First-principles data

HSEsol gives Cd2Pd4Mg3 (P-3m1) (on the lattice of Mg3Pd4In2) a density of states within about 0.2 eV of the Fermi level of 0.286 states/eV per atom.

HSE06 predicts that ZrSeTe (P3m1) has a density of states within about 0.2 eV of the Fermi level of 0.137 states/eV per atom.

WC predicts that Ir8Ni (I4/mmm) (+2% biaxial strain in the (110) plane) has a density of states within about 0.2 eV of the Fermi level of 1.157 states/eV per atom.

BEEF-vdW gives SnIn2Pd3Cu3Sb (Pm) (+0.5% biaxial strain in the (001) plane) a density of states within about 0.2 eV of the Fermi level of 0.292 states/eV per atom.

rSCAN gives body-centered cubic elemental silver (at 5 GPa) a density of states within about 0.2 eV of the Fermi level of 0.266 states/eV per atom and a mean Fermi velocity of 14.45 10⁵ m/s.

rev-vdW-DF2 gives Ag2MoBr6 (R-3) a density of states within about 0.2 eV of the Fermi level of 0.522 states/eV per atom, a spin polarisation near the Fermi level of 99.86 % and a largest spin moment on one atom of 1.776 μB.

GGA-PBEsol gives PdMo5 (P4/mmm) a density of states within about 0.2 eV of the Fermi level of 1.047 states/eV per atom.

HSE06 predicts that MgCaSb (I4/mmm) has a density of states within about 0.2 eV of the Fermi level of 0.177 states/eV per atom.

GGA-PBEsol predicts that Ta2NiPt (Pmm2) (at 2 GPa) has a density of states within about 0.2 eV of the Fermi level of 0.957 states/eV per atom and a mean Fermi velocity of 3.224 10⁵ m/s.

WC gives Fe3Zn2Ge (R-3m) a density of states within about 0.2 eV of the Fermi level of 0.778 states/eV per atom, a spin polarisation near the Fermi level of -56.14 % and a largest spin moment on one atom of 1.967 μB.

vdW-DF-C09 predicts that Cu5Ag2 (I4/mmm) (started as I4/mmm) has a density of states within about 0.2 eV of the Fermi level of 0.287 states/eV per atom.

LDA predicts that Mo4Ta2C3 (C2/m) has a density of states within about 0.2 eV of the Fermi level of 0.447 states/eV per atom.